Task: estimate the r2SCAN+U result for Ni1 O5 Te2 (space group Pnma).
Answer: net magnetic moment μ 0.00 μB per atom

Task: estimate the r2SCAN+rVV10 result for Cl3 F4 Mn1 (space group P1̄).
Answer: net magnetic moment μ 0.00 μB per atom

Task: estimate the r2SCAN+U result for Ce1 Co1 O4 Rb2 (space group I4̄).
Answer: net magnetic moment μ 0.00 μB per atom

Task: estimate the r2SCAN meta-GGA result for Cu1 Hf1 Ni1 Zr1 (space group Amm2).
Answer: net magnetic moment μ 0.11 μB per atom

Q: What does r2SCAN+U give for Ca1 La2 O6 V1 (space group R3̄)?
A: The net magnetic moment μ is 0.10 μB per atom.

Task: estimate the r2SCAN+U+rVV10 result for Ag1 Cl9 Cs3 Mn2 (space group P3̄m1).
Answer: net magnetic moment μ 0.60 μB per atom

Task: estimate the r2SCAN+U result for Fe4 Lu1 O7 Ra1 (space group P1).
Answer: net magnetic moment μ 0.00 μB per atom

Q: What does r2SCAN+rVV10 give for As6 Pa2 Rb3 U1 (space group C2/m)?
A: The net magnetic moment μ is 0.08 μB per atom.

Task: estimate the r2SCAN meta-GGA result for Ba1 O6 Pu1 Rh1 (space group P3̄1c).
Answer: net magnetic moment μ 0.00 μB per atom

Task: estimate the r2SCAN meta-GGA result for Na5 O4 Pb1 (space group Pmmn).
Answer: net magnetic moment μ 0.00 μB per atom

Task: estimate the r2SCAN meta-GGA result for Eu2Rh5B4 (space group Fmmm).
Answer: net magnetic moment μ 1.21 μB per atom

Q: What does r2SCAN meta-GGA give for Sc2Co21B6 (space group Fm-3m)?
A: The net magnetic moment μ is 1.00 μB per atom.

Q: What does r2SCAN+rVV10 give for Gd1 I2 La1 Si2 (space group P3m1)?
A: The net magnetic moment μ is 0.00 μB per atom.

Task: estimate the r2SCAN+rVV10 result for Ag2 Cl8 Ru1 Tl1 (space group P2/m).
Answer: net magnetic moment μ 0.00 μB per atom

Q: What does r2SCAN meta-GGA give for O6 Os1 Sc1 Sr1 (space group P312)?
A: The net magnetic moment μ is 0.11 μB per atom.

Q: What does r2SCAN meta-GGA give for Mg3TiAu4 (space group Pmmm)?
A: The net magnetic moment μ is 0.00 μB per atom.